DyTiO₃Cl in C2/m, no. 12 by r2SCAN shifted to the HSE06 gap -> refractive index at long wavelengths 2.02, electronic permittivity 4.07, refractive index at 589 nm 2.06, birefringence at long wavelengths 0.052, birefringence at 589 nm 0.059, Abbe number 32
SrLa2IrO6 in P21/c by r2SCAN shifted to the HSE06 gap -> refractive index at 589 nm (along b) 1.72, refractive index at 589 nm (nearly perpendicular to the ab plane) 1.91, refractive index at 589 nm (at 7° from a) 2.14